First-principles data

* SiO2/4H-SiC(1-100), C vacancy (charge 0; 5.6 Å into the 4H-SiC from the interface; nearest its centre are Si at 1.8 Å, Si at 1.8 Å and Si at 1.8 Å) in a stack: PBEsol on HSE06 geometries (remark: atoms' shifts narrowly missed their lab check; one small model of the interface) initial-state C 1s binding-energy shift caused by the defect (mean over 2 atoms 3.0 Å from the defect's centre) 0.18 eV, initial-state C 1s binding-energy shift caused by the defect (one atom 3.1 Å from the defect's centre, the 3rd highest in value of 3 sorts there) -0.14 eV, initial-state C 1s binding-energy shift caused by the defect (mean over 3 atoms 3.1 Å from the defect's centre, the 2nd highest in value of 3 sorts there) -0.03 eV, initial-state C 1s binding-energy shift caused by the defect (one atom 3.1 Å from the defect's centre, the highest in value of 3 sorts there) 0.05 eV, initial-state C 1s binding-energy shift caused by the defect (mean over 2 atoms 3.2 Å from the defect's centre) -0.14 eV, initial-state Si 2p binding-energy shift caused by the defect (one atom 3.5 Å from the defect's centre) -0.05 eV